[r2SCAN] tetragonal Zr₂Ni₂Sn [No. 127], (110) facet, without spin polarization: surface energy = 1.84 J/m2